DFT results

With rigid-ion Morse (force field), we obtain for the (10-10) surface plane of strontium zinc oxide (SrZnO₂) [No. 152] (thickness t = 16.3 Å) a surface energy σ of 1.11 J m⁻².
With PBEsol, we obtain for Ba₃La₃AsP₂Se₃ [No. 8] a formation enthalpy of -1.72 eV per atom.